{"formula": "a-InGaZnO4 model prepared by cooling at 270 K/ps", "case": "In atom (bonded to 4 O; to 5 O without the defect; 3.81 Å from the defect) at an O vacancy holding two H (charge 0; as two H on metals; the missing O was bonded to 2 Ga and 1 Zn; nearest metals Zn at 1.8 Å, Ga at 2.0 Å, Ga at 2.2 Å, In at 3.6 Å and Zn at 3.7 Å)", "xc": "DFT (r2SCAN)", "remark": "such values missed their lab check, which had only other elements; a learned potential made the glass; includes a lasting rearrangement of the glass", "quadrupole coupling C_Q of ¹¹⁵In [MHz]": -311, "field-gradient asymmetry η": 0.45}
{"formula": "gas-phase reaction Al(MeCp)I2 → Al(MeCp)I + I", "xc": "a collision-limit estimate on r²SCAN-D4//PBE0-D3(BJ) with Lindemann falloff", "remark": "not checked against measurements", "log10 of an upper bound on the rate constant in s⁻¹ (300 °C, in 100 Pa of N2)": -10.6}